Calculated properties

Within PBEsol, LaBiFeAlO6 in R3 (remark: not the ground state) is found to have a polycrystalline shear modulus in the Voigt-Reuss-Hill approximation of 79.46 GPa, a Young's modulus (Voigt–Reuss–Hill average) of 205.2 GPa, an elastic stiffness coefficient c11 of 292.7 GPa, an elastic stiffness coefficient c12 of 136.6 GPa, an elastic stiffness coefficient c13 of 90.53 GPa and an elastic stiffness coefficient c33 of 262.7 GPa.